When an O atom (bonded to 2 Ga and 1 Zn; 3.88 Å from the defect) at interstitial H (charge -1; as a hydroxyl; nearest metals Ga at 2.3 Å, Zn at 2.4 Å, Ga at 2.5 Å, Ga at 2.5 Å and Zn at 2.7 Å) in gallium zinc oxide (amorphous, 2 Ga per 1 Zn) is calculated with r2SCAN (remark: such values missed their lab check; a learned potential made the glass; metals trap two of the electrons; includes a lasting rearrangement of the glass), the electric quadrupole coupling constant C_Q of the O-17 nucleus is -5.26 MHz and the asymmetry parameter η of the electric field gradient tensor is 0.85.

We ran HSE06 on r2SCAN geometries on a struck Ga lattice atom in GaN (gallium mononitride) (space group P6_3mc) (wurtzite structure, bonded to 4 N, 192-atom cell at 0 K, kicked about 3° off the line of one of its bonds, towards that neighbour, 3° from pointing at a bonded neighbour, 108° from the c axis, on a line that passes 0.1 Å from the N atom 1.9 Å ahead, one trajectory after a recoil of 27.1 eV) (remark: not checked against measurements) and found that its max. PE over trajectory frames (perfect lattice taken as zero) is 23.20 eV.

When an F atom (bonded to C) of intact adsorbed CH2F2 on amorphous HfO2 surface at a coverage of 6.7 OH per nm² (coverage 0.84 per nm²) is calculated with PBEsol ΔSCF on r2SCAN+rVV10 geometries (remark: not checked against measurements; one small patch, and a learned potential made the glass), the F 1s binding energy minus that of F bonded to C in gaseous CH2F2 is -1.24 eV.

We ran HSE06 on a Cr(Ti) center in rutile titanium(IV) oxide (charge +1, spin 1/2, about C1 symmetry, nucleus: O with 1 Cr at 1.84 Å and 2 Ti at 2.00 to 2.07 Å, 1.84 Å from the atom with the most spin) and found that its smallest-magnitude principal value of the ¹⁷O hyperfine tensor is 7.63 MHz, its ¹⁷O HFC principal value A_ii (second largest in magnitude) is -12.7 MHz, its ¹⁷O principal hyperfine coupling constant (largest in magnitude) is 18.8 MHz and its core-polarization contribution to the ¹⁷O isotropic hyperfine coupling constant is -2.05 MHz.

We ran harmonic transition-state theory on rev-vdW-DF2 on the reaction Ir(CH2CHCH2)3* → Ir(CH2CHCH2)2* + CH2CHCH2* on Ir(211) precovered with 5.5 H per nm² (1.82 nm² cell) (remark: this method missed its lab check on clean surfaces' barriers; any barrier to entering the layer is left out; may be too fast, as any rise to the separated fragments isn't counted) and found that its log₁₀ of the reaction probability per gas-surface collision at 300 °C, without blocking by the layer is 0.0.

When the elementary step HCOOH* → HCO* + OH* over Ru(10-15) at an (EtCp) precoverage of 1.8 per nm² (1.69 nm² cell) is calculated with harmonic transition-state theory on optB88-vdW//rev-vdW-DF2 (remark: the same calculation in rev-vdW-DF2 missed its lab check on clean surfaces' barriers), the log10(k_rev/s⁻¹) at 300 °C, per site at unit coverages is 1.5.

When the etch step (*Ge)GeF3 + H2O(g) → *GeH + GeF3(OH)(g) (H2O breaking the last Ge-Ge back bond; once the site has reacted with 2 F2) on Ge(110) with a monolayer of F (one on each outermost Ge atom) (1.36 nm² cell) is calculated with HSE06-D3(BJ)//r2SCAN+rVV10 with a ωB97M-V cluster correction (remark: not checked against measurements; may include the relief of strain in an etched pit; other bonds change too), the ΣE(isolated products) − ΣE(isolated reactants) is -0.09 eV, the reaction energy from separated reactants to adsorbed products is -0.68 eV and the E_des of the gaseous product is 0.59 eV.

When C on N's site next to Hf on Al's site in wurtzite AlN (space group P63mc) (in its lowest form at each charge) is calculated with DD-r2SCAN (remark: not checked against measurements), the relaxation volume in charge state 0 is 11.1 Å³, the slope of the defect formation energy versus biaxial strain in the (001) plane (tensile positive) for charge state 0 is -328 meV/% and the formation energy change per unit tensile strain under [100] uniaxial stress, defect charge 0 is -117 meV/%.

When the product complex of the vapor-phase ligand redistribution RuCl4 + Al(C2H5)3 → Ru(C2H5)Cl3 + Al(C2H5)2Cl (singlet) is calculated with r2SCAN-D4//ωB97X-D3(BJ) (remark: not checked against measurements; a ground state's spin is unsure), the enthalpy relative to the separated reactants at 298 K is -244.5 kJ/mol.

We ran r2SCAN+rVV10 on the etch step (*O)SiF3 + COF2(g) → *OCOF + SiF4(g) (COF2 breaking the last Si-O back bond; once the site has reacted with 2 HF) on amorphous SiO2 surface with 4.1 fluorine atoms per square nanometer (at the Si that starts bonded to F at 1.56, F at 1.57, F at 1.57 and O at 1.60 Å, whose 1.60 Å bond breaks, 1.45 nm² cell) (remark: one edge is a state of the slab's back; one patch of a glass that a learned potential made; one site of one small amorphous model; the surface is metastable, as it has a lower form) and found that its HOMO level of the slab before the etch step (E_vac = 0) is -8.70 eV, its vacuum-referenced lowest unoccupied eigenvalue of the slab prior to the step is -2.14 eV and its highest occupied eigenvalue of the reacted slab, referenced to the vacuum level, with no gas-phase products present is -8.64 eV.

We ran r2SCAN+rVV10 on the etch step Cl2(g) → Cl (on 1 O) + Cl (on 1 W) (Cl2 breaking its Cl-Cl bond) on bare monoclinic WO3(001) (1.08 nm² cell) and found that its Cl–Cl distance at the saddle point, bond broken by the reaction is 2.64 angstrom and its lower bound on the imaginary frequency of the transition state is 175 1/cm.

We ran DD-PBE0 on HSE06 geometries on vanadium substituting for Ga in monoclinic gallium sesquioxide (charge +1, spin 1/2, on the Ga site with 6 O at a mean 2.00 Å, about Cs symmetry, nucleus: Ga with 4 O at 1.82 to 1.89 Å, 3.34 Å from the atom with the most spin, mean of 2 alike) (remark: the sign means little, as η is near 1) and found that its ⁶⁹Ga quadrupolar coupling constant C_Q is 24.4 MHz.